Q: What does r2SCAN+SOC give for AuCu2Ag in P4/mmm (remark: doubtful: it includes the strain energy of another functional's geometry)?
A: The alloy formation enthalpy from the Pm-3m parent compounds AuCu3 and AuAg3 is 59.52 meV atom⁻¹.